{"formula": "Ru2CoNiSi8", "sg": "Cm", "case": "+2% uniaxial strain along [010]", "xc": "PBEsol", "volume [Å³ per atom]": 13.7}
{"formula": "Au₂InSnSb₂", "sg": "R3m, no. 160", "xc": "PET-OMAD-S (machine-learned potential)", "remark": "doubtful: it relaxed to a cell whose proportions differ from the given one's by over 8%", "volume [Å³ per atom]": 25.0}